Simulation summary

r2SCAN+rVV10 gives the reaction In-O + NH3 → In-NH2 + H-O of one molecule with one In-O bond in amorphous In2O3 (at one 2.21 Å bond picked for a low transition state, with the attacked In bonded to 5 O, and the leaving O to 4 In at angles of 86°, 94° and 146° to the bond, with the molecule beside it, before it reacts) (remark: a learned potential made the glass; other bonds change too) an In···O separation of the attacked centre and the leaving atom of 2.96 angstrom, a distance from the molecule-derived N to the attacked In site of 2.17 angstrom, a distance between the N of the molecule and the transferred H of 1.02 angstrom and a r(leaving O···transferred H) of 1.88 angstrom.
r2SCAN+rVV10 predicts that the reaction In-O + H2S → In-SH + H-O of one molecule with one In-O bond in InGaZnO4 glass (at one 2.12 Å bond picked as typical, with the attacked In bonded to 5 O, and the leaving O to 4 In at angles of 90°, 99° and 117° to the bond, in the product) (remark: a learned potential made the glass; other bonds change too; the attacked bond doesn't fully break) has an In···O separation of the attacked centre and the leaving atom of 2.36 angstrom, a distance from the molecule-derived S to the attacked In site of 2.90 angstrom, a distance between the S of the molecule and the transferred H of 4.05 angstrom and a r(leaving O···transferred H) of 0.98 angstrom.